Computed values

Mo3P [I-42m] by r²SCAN → E_form -0.35 eV atom⁻¹